Computed values

1. wurtzite GaN (P63mc), La on Ga's site, charge +1, 1 unpaired electron, no free-carrier scattering, 1e20 defects/cm³: HSE06 (partly with r²SCAN force constants) + T-matrix and Boltzmann transport (remark: the same calculation in r2SCAN missed its lab check on dopants that give free carriers; the defect's scattering is probably a little low; leaves out scattering by the defect's spin or reorientation; rough, as its electronic state depends on the k-points) average rate of phonon scattering by defects at 1 THz 0.80 ns⁻¹, average rate of phonon scattering by defects at 1.5 THz 15 ns⁻¹, average rate of phonon scattering by defects at 2 THz 160 ns⁻¹, average rate of phonon scattering by defects at 3 THz 120 ns⁻¹, average rate of phonon scattering by defects at 4 THz 60 ns⁻¹, average rate of phonon scattering by defects at 6 THz 67 ns⁻¹
2. gaseous ZnCl2(CO), name: carbonyldichlorozinc: G0W0@ωB97X-D3(BJ)//ωB97X-D3(BJ) ionization energy of occupied level 1, counted from the highest, degenerate levels grouped 11.5 eV
3. reaction Ru(hfac)2(CO)2* → Ru(CF3C(O)CC(CF3)O)(hfac)(CO)2* + H* on Ru(0001) precovered with 13.2 Al per nm², 1.59 nm² cell, hfac: hexafluoroacetylacetonate: optB88-vdW//rev-vdW-DF2 (remark: the same calculation in rev-vdW-DF2 missed its lab check on clean surfaces' barriers; the barrier may be too high, as the path starts above the reactants' lowest state; the surface itself rearranges; the layer rearranges into a higher form than its reference, and a lower one may exist; the search may have missed a lower arrangement of the layer) transition-state level on the energy profile, with the gas-phase reactant as zero -1.34 eV
4. a single Pt adatom on Cu(110) under 1.5% of biaxial tension: transition-state theory on PBEsol with r²SCAN+rVV10's prefactor (remark: not checked against measurements; the prefactor is assumed, and may be tenfold off) atomic exchange rate per path, adatom with surface atom, at 25 °C 1e+06 s⁻¹, atomic exchange rate per path, adatom with surface atom, at 100 °C 1.8e+07 s⁻¹, atomic exchange rate per path, adatom with surface atom, at 250 °C 4.9e+08 s⁻¹, atomic exchange rate per path, adatom with surface atom, at 400 °C 3.1e+09 s⁻¹
5. diamond(111) surface with a full monolayer of H, one per top C atom, etch step (*C)3CH + NF2(g) → (*C)3C• + NHF2(g) (NF2• taking H), cell area 0.88 nm²: HSE06-D3(BJ)//r²SCAN+rVV10 with a ωB97M-V cluster correction (remark: not checked against measurements; a state is metallic, and so sensitive to the k-mesh; its electronic state is in doubt) pre-reaction adsorption energy (negative = favorable) -0.10 eV
6. F on S's site beside a vacancy of S across the layer in free-standing monolayer 2H-WS2: r²SCAN+rVV10 (remark: the same atoms are lower as another defect; such values missed their lab check) ε(+/0) − E_v 0.76 eV, E_c − ε(+/0) 1.21 eV, (+1/0) charge transition level relative to the vacuum level -5.19 eV, ε(0/-) − E_v 1.86 eV, E_c − ε(0/-) 0.12 eV, (0/-1) charge transition level relative to the vacuum level -4.10 eV
7. Ge–Ge oxidation in Ge(GeH3)3–GeH3 (Ge cluster model) by ClO⁻(aq), one-step oxidation, [etchant] = 1 M, 3 extra explicit H2O: ωB97M-V/SMD//B3LYP-D4 (remark: this method missed its lab check; only the oxidant's O transfer was searched, and its Cl transfer may be much faster; ωB97M-V's barriers for Ge and SiGe are far above those from measured etch rates) ΔG‡ at 25 °C (maximum rise in G from the reactants or any prior minimum) 111.9 kJ/mol, log₁₀(k_TST/s⁻¹) per bond (25 °C, [etchant] = 1 M) -6.8, log_10 of the per-bond second-order Eyring rate constant (M⁻¹ s⁻¹) at 25 °C in the dilute limit -6.8
8. beta-SiC, Mn incorporated on the Si sublattice, 3C polytype, charge 0, spin 3/2, about Cs symmetry, nucleus: C with 3 Si at 1.87 to 1.89 Å and 1 Mn at 1.97 Å, 1.97 Å from the atom with the most spin, mean of 2 alike: PBEsol on HSE06 geometries ¹³C isotropic hyperfine parameter a_iso -11.4 MHz, dipolar part of the ¹³C hyperfine interaction, (A∥ − A_iso)/2 -1.59 MHz, site spin magnetisation (Voronoi-cell integration) -0.045 electrons
9. HF2⁻-induced splitting of SiH2(OH)-SnH3 (SiGeSn model cluster) at its Si–Sn bond under aqueous conditions, 3 added explicit waters, c(etchant) = 1 mol/L, along the associative path: ωB97M-V/C-PCM//B3LYP-D4 (remark: this method missed its lab check; in ωB97M-V/SMD it lies below a neighboring minimum, so is no barrier from that side) ΔG(isolated reactants → transition state 2) for cleavage of the Si–Sn bond at 25 °C 16.4 kJ/mol, ΔG‡ of TS4 (H transfer) measured from the separated reactants at 25 °C -14.9 kJ/mol
10. monoclinic ZrO2, defect pair of Y incorporated on the Zr sublattice and Al incorporated on the Zr sublattice, charge -1, spin 1/2, about C1 symmetry, nucleus: O with 3 Zr at 2.11 to 2.17 Å and 1 O at 2.18 Å, 2.18 Å from the atom with the most spin: hybrid DFT (HSE06) (remark: this charge is never the stable one) local p-channel spin population (PAW-sphere projection) 0.353 electrons
11. W (Im-3m), ordered alloy with Ti on 1 of 16 W sites, neutral W15Ti cell of symmetry Pm-3m: DFT (r2SCAN) (remark: good to about 1 Å³) solute-induced change in volume ΔV per atom of titanium, referenced to the pure matrix -0.7 Å^3
12. gaseous RuF3(OH), name: trifluoro(hydroxo)ruthenium: binary-encounter-Bethe (BEB) theory on Hartree-Fock orbitals with an ωB97M-V threshold (remark: not checked against measurements; its ionization threshold is unsure; a ground state's spin is unsure) total ionisation cross section σ_ion for 12 eV electrons 0.00334 Å²
13. reaction Ni(Me-amd)2* → Ni(CH3NC(CH3)NCH2)(Me-amd)* + H* on Ni/Si-terminated NiSi(111) precovered with 2.6 N(CH3)2 per nm², 1.54 nm² cell, Me-amd: N,N'-dimethylacetamidinate: r²SCAN+rVV10//rev-vdW-DF2 (remark: the same calculation in rev-vdW-DF2 missed its lab check on clean surfaces' barriers; the surface itself rearranges; the layer rearranges into a higher form than its reference, and a lower one may exist; only an estimate, as no saddle converged) transition-state level on the energy profile, with the gas-phase reactant as zero -2.11 eV, transition-state energy relative to that on the clean surface, both referenced to the gas phase 1.74 eV
14. corundum (Al2O3), defect pair of F incorporated on the O sublattice and Cl incorporated on the O sublattice, charge +1, spin 1/2, about C1 symmetry, nucleus: O with 4 Al at 1.87 to 1.99 Å, 3.9 Å from the atom with the most spin: r²SCAN on HSE06 geometries (remark: this charge is never the stable one; in a test radical the isotropic part was over 25% off the all-electron value) isotropic hyperfine interaction with the oxygen-17 nucleus -35.8 MHz, ¹⁷O dipolar hyperfine coupling T (A∥ = a_iso + 2T) -2.49 MHz
15. O vacancy with 2 H atoms added near the interface between amorphous Al2O3 and β-Ga2O3(-201), 0.7 angstroms inside the Al2O3 (amorphous) from interface 2: HISS (remark: one site in one model; a lower structure may be missing; the passivant doesn't stay bonded at the defect; its depth differs with its charge; not checked against measurements) passivation reaction energy (negative if exothermic) exchanging atoms with H2 molecules (Fermi level at mid-gap of β-Ga2O3) -2.25 eV
16. amorphous InGaZnO_x (In/Ga/Zn molar ratio 1/4/1), O atom (bonded to 2 Ga and 1 Zn; 2.93 Å from the defect) at an O vacancy holding two H (charge +2; as one H on metal and a hydroxyl; the missing O was bonded to 3 Ga; nearest metals Ga at 1.5 Å, Zn at 2.9 Å, Ga at 3.0 Å, Ga at 3.0 Å and Ga at 3.0 Å): DFT (r2SCAN) (remark: not checked against measurements; a learned potential made the glass; includes a lasting rearrangement of the glass; without the cell's charged background, about 0.2 eV higher per unit of positive charge; with the core hole its sign may differ) O 1s BE shift (initial state only) vs. mean O BE of the defect-free film -0.23 eV, O 1s binding energy shift without final-state effects, relative to the same atom in the absence of the defect -0.18 eV
17. Ru diffusion along the Rh(111)/Ti-terminated TiN(111) coincidence interface, 16:13 lattice match, 13.9° rotation, strains of -0.4% and -0.4% in TiN: DFT (r2SCAN) (remark: this method missed its lab check; an idealized interface; metastable, as the host can rebuild around the defect) relative energy of the substitutional Ru–vacancy pair on Rh sites, referenced to the most stable Ru state there 1.40 eV
18. gaseous WH(SiH2Cl)Cp2: ωB97X-D3(BJ) molecular dipole moment 4.89 D
19. Al3Nb (I4/mmm), vacancy-mediated migration of Ir, replacing aluminum, with an aluminum-site vacancy as its partner: DFT (r2SCAN) (remark: not checked against measurements; activation energies built on it missed their lab check) migration barrier within the (001) plane 1.74 eV, upper bound on the migration barrier for three-dimensional diffusion 1.90 eV, energy of the highest solute–vacancy exchange transition state above the lowest-energy solute–vacancy pair 1.74 eV
20. bare TiN (100) substrate, C atom (in C4H10N; bonded to 3 H and C; one of 3 alike) of the adsorbed product of the step SiH2(NHtBu)2 → SiH2(NHtBu)* + NHtBu*, coverage = 0.86/nm2: r²SCAN+rVV10 (remark: the program warned about the relaxation's electronic state; the product may have lower forms) bond distance R(C–H) 1.09 Å, C–C bond length 1.54 Å, z coordinate relative to the highest non-hydrogen atom of the slab without adsorbate 3.8 Å
21. sinoite (Si2N2O), Sc incorporated on the Si sublattice, total spin moment of 2 μB in the +1 charge state and 1 μB in the 0 charge state: HISS (remark: from an extrapolated curve; such barriers missed their lab check, and real ones can be far lower) Marcus activation energy for hole capture by the defect in charge state 0 0.08 eV
22. AlTiN2 (I41/amd), Br at a vacancy trap on the Ti sublattice, Br next to 6 N and 3 Ti and 1 Al, one Al atom moved from its own site to a site of Ti, including the vacancy's formation, Br taken from HBr with release of H2, removed Ti referred to the pure element: DFT (r2SCAN) (remark: not checked against measurements) E_sol (no ZPE) 10.56 eV, heat of solution with zero-point correction 10.58 eV
23. c-In2O3, defect pair of Sn incorporated on the In sublattice and Mg incorporated on the In sublattice, charge +1, spin 1/2, on the In site with 6 O at a mean 2.18 Å and the In site with 6 O at a mean 2.19 Å, about C1 symmetry, nucleus: In with 6 O at 2.11 to 2.29 Å, 2.29 Å from the atom with the most spin: hybrid DFT (HSE06) (remark: the isotropic part lacks core polarization) A(¹¹⁵In) principal value (smallest in magnitude) -56.6 MHz, intermediate-magnitude principal value of the ¹¹⁵In hyperfine tensor -58.2 MHz, largest-magnitude principal value of the ¹¹⁵In hyperfine tensor -64.4 MHz
24. ZnSe (F-43m) with 6.25% of the Se atoms replaced by N (1.4×10²¹ cm⁻³), periodic charge-neutral doping, pristine r2SCAN lattice constants, SOC not included: DFT (r2SCAN) (remark: not checked against measurements) host-core-aligned shift of the valence band maximum (VBM) with doping 0.027 eV, VBM spectral weight 92 %, N character at the top of the valence band 5.4 %, dopant-induced CB edge shift (host-core reference) -0.221 eV, unfolded weight at the conduction band edge E_c 93 %, projection of the CBM state onto N 4.5 %